Ga_Si (site 4 of 7) in trigonal GeSi7C7Sn (space group P3m1) (substituted fraction x = 1/21) was studied in PBEsol (remark: doubtful: the cell isn't fully relaxed), where its substitution energy equals -0.43 eV.
Within WC, W_Mo in monoclinic Tl2MoO4 (space group C2) (substituted fraction x = 1/4) (remark: doubtful: it includes the strain energy of another functional's geometry) is found to have a substitution energy of -0.56 eV.